First-principles data

Task: estimate the vdW-DF result for Ba2 Fe1 O6 Sr1 (space group I4/m, No. 87).
Answer: magnetization M 0.40 Bohr magnetons per atom

Q: What does DFT-PBEsol give for the (11-20) surface of GdPtP (space group P-6m2) (8.2 Å film)?
A: The magnetization M is 2.34 Bohr magnetons per atom.

Task: estimate the DFT-r2SCAN result for FeTa2S6 (space group C2/m).
Answer: magnetization M 0.27 Bohr magnetons per atom

Task: estimate the DFT-PBEsol result for Fe8 Ni1 (space group I4/mmm, No. 139).
Answer: magnetization M 2.17 Bohr magnetons per atom

Task: estimate the DFT-r2SCAN result for a (010) slab of Al5 Co6 Nb1 (space group Cmmm, No. 65) (12.2-Å-thick slab).
Answer: magnetization M 0.23 Bohr magnetons per atom

Q: What does DFT-PBEsol give for a (100) slab of Cr1 Ir2 Rh1 (space group I-4m2, No. 119) (5.6-Å-thick slab)?
A: The magnetization M is 0.51 Bohr magnetons per atom.

Task: estimate the DFT-r2SCAN result for the (100) surface of RhCo2Ni (space group I4/mmm) (5.4 Å film).
Answer: magnetization M 1.47 Bohr magnetons per atom

Task: estimate the SCAN+rVV10 result for B4 Ga1 Ge1 Mn10 (space group I422, No. 97).
Answer: magnetization M 1.30 Bohr magnetons per atom

Q: What does optPBE-vdW give for a film with its surfaces parallel to the (10-10) planes of Cr2 Ti1 (thickness ~8 Å, Mn replacing the outermost Cr atoms)?
A: The magnetization M is 0.11 Bohr magnetons per atom.

Q: What does DFT-r2SCAN give for a (110) slab of Co1 Fe3 Mn1 (space group Imm2, No. 44) (4.0-Å-thick slab)?
A: The magnetization M is 2.74 Bohr magnetons per atom.

Q: What does DFT (LDA) give for a sheet of MnS6F2 (space group C2/m) (2 layers) (remark: not the ground state)?
A: The magnetization M is 0.56 Bohr magnetons per atom.

Q: What does DFT-HSE06 give for a film with its surfaces parallel to the (10-10) planes of Co2 Cu1 Ni2 (ca. 8 Å thick, in the ordered crystal's own setting, outermost Ni sites occupied by Pt)?
A: The magnetization M is 1.06 Bohr magnetons per atom.

Task: estimate the DFT-PBEsol result for a (10-11) slab of Cr6 Ge6 Sc1 (space group P6/mmm, No. 191) (7.6-Å-thick slab) (remark: doubtful: the cells may be in different spin or electronic states, so their differences needn't come from the stated change).
Answer: magnetization M 0.17 Bohr magnetons per atom

Task: estimate the DFT-PBEsol result for Co2 Ge2 Ru4 Si1 (space group Amm2, No. 38).
Answer: magnetization M 0.47 Bohr magnetons per atom

Task: estimate the DFT-PBEsol result for a film with its surfaces parallel to the (11-20) planes of gadolinium sesquioxide (thickness ~7 Å, Ga replacing the outermost Gd atoms).
Answer: magnetization M 1.40 Bohr magnetons per atom

Task: estimate the DFT-r2SCAN result for Co1 Cu1 Ni1 (space group P4mm, No. 99).
Answer: magnetization M 0.82 Bohr magnetons per atom